Simulation summary

Formula, Case, Theory, Remark, Result
"β-Si3N4(0001) (6.0 NH2/nm², 6.0 NH/nm²)", "C atom (in C7H9Ru; bonded to H, 2 C and Ru; one of 4 alike) of the adsorbed product of the step N-H* + Ru(EtCp)2 → N-Ru(EtCp)* + EtCpH, coverage = 0.67/nm2", r2SCAN ΔSCF on r2SCAN+rVV10 geometries, "its lab check passed, but had no case like this; the product may have lower forms", binding energy Eb of the carbon 1s level with respect to the vacuum level of the surface without adsorbates (calibrated to one measured line) 288.61 eV
"Mo(110), with half a layer of O in threefold hollows (2×1)", "C atom (bonded to O and Co, and to 3 Mo of the surface; one of 2 alike) of intact adsorbed CoCp(CO)2, coverage 0.89 per nm²", RPBE ΔSCF on r2SCAN+rVV10 geometries, "its lab check passed, but had no case like this", binding energy Eb of the carbon 1s level with respect to the Fermi energy after calibration to one experimental line 284.85 eV
bare RuAl(110), "C atom (bonded to 3 H and C; 3.3 Å above the adsorbate-free surface's top heavy atom; one of 3 alike) of intact adsorbed Si(OEt)4, coverage 1.00 per nm²", RPBE ΔSCF on r2SCAN+rVV10 geometries, "its lab check passed, but had no case like this; at best metastable, as a reacted form is lower", binding energy Eb of the carbon 1s level with respect to the Fermi energy after calibration to one experimental line 284.80 eV
"amorphous SiO2 after drying, with 1.4 free OH/nm² and exposed, strained Si centers", "C atom (bonded to 3 H and Si; C-Si 1.85 Å) of intact adsorbed SiMe2(NMe2)2, coverage = 0.69/nm2", r2SCAN ΔSCF on r2SCAN+rVV10 geometries, "its lab check passed, but had no case like this; one small patch, and a learned potential made the glass; the surface is metastable, as it has a lower form", binding energy Eb of the carbon 1s level with respect to the vacuum level of the surface without adsorbates (calibrated to one measured line) 290.75 eV
a-InGaZnO4 with OH coverage of 6.9 nm⁻², "C atom (in C5HF6O2; bonded to O and 2 C; one of 2 alike) of reacted hexafluoroacetylacetone (enol) (split into C5HF6O2 (on Ga) and H (on O)), coverage = 0.86/nm2", r2SCAN ΔSCF on r2SCAN+rVV10 geometries, "its lab check passed, but had no case like this; one small patch, and a learned potential made the glass; the surface is metastable, as it has a lower form; other products may be lower; less sure, as electrons probably drifted into a level that the hole pulls down", binding energy Eb of the carbon 1s level with respect to the vacuum level of the surface without adsorbates (calibrated to one measured line) 292.60 eV
Ir(111) with a quarter monolayer of O adsorbed at fcc hollows in a (2×2) pattern, "C atom (bonded to F and 2 C, and to Ir of the surface; one of 2 alike) of intact adsorbed hexafluorobutadiene, coverage = 0.98/nm2", r2SCAN ΔSCF on r2SCAN+rVV10 geometries, "its lab check passed, but had no case like this; at best metastable, as a reacted form is lower; a bond of the surface opens", binding energy Eb of the carbon 1s level with respect to the Fermi energy after calibration to one experimental line 286.23 eV
"gaseous N,N'-diisopropylacetamidine (HiPr-amd)", "C atom (bonded to 3 H and C; C-C 1.51 Å), isolated molecule", RPBE ΔSCF on r2SCAN+rVV10 geometries, -, C 1s XPS binding energy on the vacuum scale with single-line experimental calibration 290.66 eV; shift in C 1s core ionisation energy relative to carbon attached to 4 H in CH4 gas -0.18 eV
"bare cubic TaN(100), distorted", "C atom (in C3H9Si; bonded to 3 H and Si; C-Si 1.89 Å; one of 2 alike) of reacted SiMe3Cl (split into C3H9Si (on Ta) and Cl (on Ta)), coverage 0.65 per nm²", RPBE ΔSCF on r2SCAN+rVV10 geometries, "its lab check passed, but had no case like this; the thin slab distorts; the surface is metastable, as it has a lower form; the slab is probably too thin, so it may be 0.4 eV off; other products may be lower", binding energy Eb of the carbon 1s level with respect to the Fermi energy after calibration to one experimental line 284.15 eV
"Si(100)-(2×1) with two H atoms per dimer, one at each end", "C atom (in C10H14IrO4; bonded to 3 H and C; one of 4 alike) of the adsorbed product of the step Si-H* + Ir(acac)3 → Si-Ir(acac)2* + Hacac, coverage = 0.85/nm2", r2SCAN ΔSCF on r2SCAN+rVV10 geometries, "its lab check passed, but had no case like this; the product may have lower forms", binding energy Eb of the carbon 1s level with respect to the vacuum level of the surface without adsorbates (calibrated to one measured line) 290.08 eV
gaseous bis(1-dimethylamino-2-methyl-2-propoxo)tin (Sn(dmamp)2), "C atom (bonded to 2 H, N and C; one of 2 alike), isolated molecular species", PBEsol ΔSCF on r2SCAN+rVV10 geometries, -, C 1s XPS binding energy on the vacuum scale with single-line experimental calibration 290.75 eV; shift in C 1s core ionisation energy relative to carbon attached to 4 H in CH4 gas -0.09 eV
gaseous formic acid (HCOOH), "C atom (bonded to H and 2 O), isolated molecular species", r2SCAN ΔSCF on r2SCAN+rVV10 geometries, -, C 1s XPS binding energy on the vacuum scale with single-line experimental calibration 295.73 eV; shift in C 1s core ionisation energy relative to carbon attached to 4 H in CH4 gas 4.89 eV; initial-state contribution to the C 1s core-level shift relative to C bonded to 4 H in gas-phase CH4 4.52 eV; screening contribution to the C 1s binding energy shift with respect to C bound to 4 H atoms in gaseous CH4 0.37 eV
gaseous tricarbonyl(nitrosyl)cobalt (Co(CO)3(NO)), "C atom (bonded to O and Co; one of 3 alike), isolated molecule", PBEsol ΔSCF on r2SCAN+rVV10 geometries, -, C 1s XPS binding energy on the vacuum scale with single-line experimental calibration 293.85 eV; shift in C 1s core ionisation energy relative to carbon attached to 4 H in CH4 gas 3.01 eV
gaseous tetraisopropoxohafnium (Hf(OiPr)4), "C atom (bonded to 3 H and C; one of 8 alike), isolated molecular species", RPBE ΔSCF on r2SCAN+rVV10 geometries, "its lab check passed, but lacked some of these elements", C 1s XPS binding energy on the vacuum scale with single-line experimental calibration 290.12 eV; shift in C 1s core ionisation energy relative to carbon attached to 4 H in CH4 gas -0.72 eV
gaseous trimethoxy(propyl)silane (Si(nPr)(OMe)3), "C atom (bonded to 3 H and C), isolated molecular species", r2SCAN ΔSCF on r2SCAN+rVV10 geometries, -, C 1s XPS binding energy on the vacuum scale with single-line experimental calibration 290.42 eV; shift in C 1s core ionisation energy relative to carbon attached to 4 H in CH4 gas -0.42 eV; initial-state contribution to the C 1s core-level shift relative to C bonded to 4 H in gas-phase CH4 0.21 eV; screening contribution to the C 1s binding energy shift with respect to C bound to 4 H atoms in gaseous CH4 -0.63 eV
pristine β-Ga2O3(010), "C atom (in C2H3O2; bonded to 2 O and C) of reacted acetic acid (split into C2H3O2 (on Ga) and H (on O)), coverage = 0.73/nm2", PBEsol ΔSCF on r2SCAN+rVV10 geometries, "its lab check passed, but had no case like this; the surface is metastable, as it has a lower form; other products may be lower; less sure, as electrons probably drifted into a level that the hole pulls down", binding energy Eb of the carbon 1s level with respect to the vacuum level of the surface without adsorbates (calibrated to one measured line) 294.91 eV
gaseous propionic acid (EtCOOH), "C atom (bonded to 3 H and C), isolated molecule", HSE06 ΔSCF on r2SCAN+rVV10 geometries, -, C 1s XPS binding energy on the vacuum scale with single-line experimental calibration 290.96 eV; shift in C 1s core ionisation energy relative to carbon attached to 4 H in CH4 gas 0.11 eV
gaseous hydrogen cyanide (HCN), "C atom (bonded to H and N), isolated molecular species", HSE06 ΔSCF on r2SCAN+rVV10 geometries, -, C 1s XPS binding energy on the vacuum scale with single-line experimental calibration 293.54 eV; shift in C 1s core ionisation energy relative to carbon attached to 4 H in CH4 gas 2.70 eV
0.25 ML O(hcp)/Ru(0001)-(2×2), "C atom (bonded to 3 C and Ru; one of 2 alike) of intact adsorbed Ru(EtCp)2, coverage = 0.99/nm2", r2SCAN ΔSCF on r2SCAN+rVV10 geometries, "its lab check passed, but had no case like this; the hole is probably overscreened in this small cell", binding energy Eb of the carbon 1s level with respect to the Fermi energy after calibration to one experimental line 284.75 eV
hydroxylated (-111) surface of monoclinic HfO2 with 2.3 terminal and 2.3 bridging OH groups per nm², "C atom (bonded to 3 C and Ru; one of 3 alike) of intact adsorbed (2,4-dimethylpentadienyl)(ethylcyclopentadienyl)ruthenium, coverage = 0.76/nm2", PBEsol ΔSCF on r2SCAN+rVV10 geometries, "its lab check passed, but had no case like this", binding energy Eb of the carbon 1s level with respect to the vacuum level of the surface without adsorbates (calibrated to one measured line) 290.27 eV
bare Al(111), "C atom (in C8H10O2Ru; bonded to O and Ru; one of 2 alike) of the adsorbed product of the step Ru(dmbd)(CO)3 → Ru(dmbd)(CO)2* + CO* (dmbd = 2,3-dimethylbutadiene), coverage 0.91 per nm²", PBEsol ΔSCF on r2SCAN+rVV10 geometries, "its lab check passed, but had no case like this; the product may have lower forms", binding energy Eb of the carbon 1s level with respect to the Fermi energy after calibration to one experimental line 286.64 eV
"hydroxylated α-Al2O3(0001), with 15.3 bridging OH per nm²", "C atom (in C2H5Al; bonded to 2 H, C and Al) of the adsorbed product of the step O-H* + O-AlEt2* → (O)2AlEt* + C2H6 (earlier: AlEt3 monomer binds at O-H and loses Et as C2H6), coverage 0.73 per nm²", r2SCAN ΔSCF on r2SCAN+rVV10 geometries, "its lab check passed, but had no case like this; the product may have lower forms", binding energy Eb of the carbon 1s level with respect to the vacuum level of the surface without adsorbates (calibrated to one measured line) 288.11 eV
"hydroxylated monoclinic ZrO2(-111), with 4.5 bridging OH per nm²", "C atom (bonded to H and 2 C) of intact adsorbed hexafluoroacetylacetone (enol), coverage 0.75 per nm²", HSE06 ΔSCF on r2SCAN+rVV10 geometries, "its lab check passed, but had no case like this; at best metastable, as a reacted form is lower; a bond of the surface opens", binding energy Eb of the carbon 1s level with respect to the vacuum level of the surface without adsorbates (calibrated to one measured line) 289.73 eV
gaseous tetrakis(ethylmethylamido)zirconium (Zr(NEtMe)4), "C atom (bonded to 3 H and N; one of 4 alike), isolated molecular species", r2SCAN ΔSCF on r2SCAN+rVV10 geometries, "its lab check passed, but lacked some of these elements", C 1s XPS binding energy on the vacuum scale with single-line experimental calibration 290.72 eV; shift in C 1s core ionisation energy relative to carbon attached to 4 H in CH4 gas -0.12 eV; initial-state contribution to the C 1s core-level shift relative to C bonded to 4 H in gas-phase CH4 0.96 eV; screening contribution to the C 1s binding energy shift with respect to C bound to 4 H atoms in gaseous CH4 -1.08 eV
clean Cu(111), "C atom (bonded to 2 H, C and Si) of intact adsorbed Si(nPr)(OMe)3, coverage = 0.67/nm2", PBEsol ΔSCF on r2SCAN+rVV10 geometries, "its lab check passed, but had no case like this; the hole is probably overscreened in this small cell", binding energy Eb of the carbon 1s level with respect to the Fermi energy after calibration to one experimental line 284.94 eV
gaseous bis(dimethylamino)dimethylsilane (SiMe2(NMe2)2), "C atom (bonded to 3 H and N; one of 4 alike), isolated molecule", PBEsol ΔSCF on r2SCAN+rVV10 geometries, -, C 1s XPS binding energy on the vacuum scale with single-line experimental calibration 290.98 eV; shift in C 1s core ionisation energy relative to carbon attached to 4 H in CH4 gas 0.14 eV
hydroxylated anatase TiO2(001) at a terminal OH coverage of 4.7 nm⁻², "C atom (in C5H16NSi, which has no bond to the surface; bonded to 3 H and N; one of 2 alike) of reacted SiMe3(NMe2) (turned into C5H16NSi (with H from the slab, with no bond to the surface)), coverage = 0.78/nm2", PBEsol ΔSCF on r2SCAN+rVV10 geometries, "its lab check passed, but had no case like this; the real surface's full reconstruction is left out; other products may be lower", binding energy Eb of the carbon 1s level with respect to the vacuum level of the surface without adsorbates (calibrated to one measured line) 292.02 eV
gaseous (diisopropylamino)silane (SiH3(NiPr2)), "C atom (bonded to H, N and 2 C; one of 2 alike), isolated molecular species", RPBE ΔSCF on r2SCAN+rVV10 geometries, -, C 1s XPS binding energy on the vacuum scale with single-line experimental calibration 291.24 eV; shift in C 1s core ionisation energy relative to carbon attached to 4 H in CH4 gas 0.40 eV
AlN (10-10) face with all top aluminum sites singly occupied by NH2 and all top nitrogen sites singly occupied by hydrogen, "C atom (in C4H10AlO; bonded to 3 H and Al) of the adsorbed product of the step N-H* + AlMe2(OiPr) → N-AlMe(OiPr)* + CH4, coverage = 1.08/nm2", HSE06 ΔSCF on r2SCAN+rVV10 geometries, "its lab check passed, but had no case like this; the product may have lower forms", binding energy Eb of the carbon 1s level with respect to the vacuum level of the surface without adsorbates (calibrated to one measured line) 287.90 eV
clean Si-Co-Si trilayer-terminated CoSi2(111), "C atom (bonded to 3 F, and to Si of the surface) of intact adsorbed CF3, coverage = 0.91/nm2", PBEsol ΔSCF on r2SCAN+rVV10 geometries, "its lab check passed, but had no case like this; at best metastable, as a reacted form is lower", binding energy Eb of the carbon 1s level with respect to the Fermi energy after calibration to one experimental line 289.71 eV
clean W(110), "C atom (bonded to H and 2 C, and to 2 W of the surface) of intact adsorbed Ru(EtCp)2, coverage = 0.88/nm2", PBEsol ΔSCF on r2SCAN+rVV10 geometries, "its lab check passed, but had no case like this; partly dissociated, with a bond stretched by over 18%", binding energy Eb of the carbon 1s level with respect to the Fermi energy after calibration to one experimental line 284.92 eV
pristine TiN(100), "C atom (bonded to O and Ru; one of 2 alike) of intact adsorbed tricarbonyl(1,3-cyclohexadiene)ruthenium, coverage = 0.86/nm2", r2SCAN ΔSCF on r2SCAN+rVV10 geometries, "its lab check passed, but had no case like this", binding energy Eb of the carbon 1s level with respect to the Fermi energy after calibration to one experimental line 286.30 eV
"gaseous (2,4-dimethylpentadienyl)(ethylcyclopentadienyl)ruthenium (Ru(EtCp)(dmpd))", "C atom (bonded to H, 2 C and Ru; C-C 1.43 Å, C-Ru 2.19 Å; one of 2 alike), isolated molecular species", PBEsol ΔSCF on r2SCAN+rVV10 geometries, "its lab check passed, but lacked some of these elements", C 1s XPS binding energy on the vacuum scale with single-line experimental calibration 289.98 eV; shift in C 1s core ionisation energy relative to carbon attached to 4 H in CH4 gas -0.86 eV